Calculated properties

## LiZrIrSn in F-43m
r2SCAN results
E_g (r2SCAN, no SOC): 1.78 eV

## Ba3CaRuO6 in No. 167
r2SCAN results
m_h* (ab plane): 7.8 m_0
hole effective mass along the c axis: 1.8 m_0

## Cs2LiBaBr5 in No. 36
r2SCAN+SOC results
energy separation of the spin-split valence bands: 0.00 meV
valence-band spin-splitting constant: 0.05 eV Å
spin-orbit-induced spin splitting in the conduction band: 0.00 meV

## Rb3MnIn3Br8 in No. 166
r2SCAN+U+rVV10 results
μ_0M_s: 0.10 T